product complex of the gas-phase oxygen transfer WCp2 + N2O → WOCp2 + N2, S = 1 | ωB97X-D3(BJ) | entropy at 298 K and 1 bar relative to the separated reactants -77.3 J/(mol K) | total Hirshfeld charge on the first reactant's atoms 0.37 e | net spin population on the first reactant's atoms 1.92